| compound | symmetry | case | method | remark | volume [Å³ per atom] |
|---|---|---|---|---|---|
| tetragonal Y2Pd12BiSb | I4/mmm, no. 139 | - | PBEsol | - | 16.5 |
| Cu4SnPbS4Se2 | Cm | - | PET-MAD-S 1.6 (machine-learned potential) | - | 21.6 |
| tetragonal Ti2TaSn | P42/mmc, no. 131 | biaxial ε∥ = +1%, (001) plane | r²SCAN+SOC | - | 18.3 |
| orthorhombic FePd2Se2 | Ibam, no. 72 | uniaxial [010] strain of -0.8% | r2SCAN | doubtful | 16.6 |
| cubic Co2InGe | Fm-3m, no. 225 | - | BEEF-vdW | - | 14.1 |
| ThFe2Si2 | I4/mmm | -3.6% uniaxial strain along [100] | PBEsol | - | 15.0 |
| orthorhombic SnGeSeTe | Pmmm, no. 47 | under an applied pressure of 4 GPa | PET-MAD-S 1.6 (machine-learned potential) | - | 25.5 |
| orthorhombic CH3PbNO | Pnma, no. 62 | - | rVV10 | - | 13.9 |